DFT results

Cs3KAg2Sb2 [Pm], Au at the Ag position (Au_{Ag}), 1 in 8 by DFT (LDA) => calculated largest gap near E_F 0.930 eV, calculated energy of the lowest unoccupied state relative to the highest occupied state 0.930 eV
Pb2AlTaO6 [R-3], Si at the Al position (Si_{Al}), 1 in 4 by DFT-PBEsol (remark: doubtful: the moment doesn't fit the electron count, so bands are partly filled on this k-mesh) => calculated largest gap near E_F 2.622 eV, calculated energy of the lowest unoccupied state relative to the highest occupied state 0.000 eV
NaGaBr4 [Pnma], neutral Br monovacancy (V_{Br}) (site 2 of 3), 24-atom cell by DFT-HSE06 => calculated largest gap near E_F 1.730 eV, calculated energy of the lowest unoccupied state relative to the highest occupied state 1.668 eV, M_tot per cell 1 Bohr magnetons, maximum site-projected spin moment 0.277 Bohr magnetons
SnGeSi6 [Pmm2], P substituting for Ge, 1 in 4 by DFT-r2SCAN => calculated largest gap near E_F 0.222 eV, calculated energy of the lowest unoccupied state relative to the highest occupied state 0.000 eV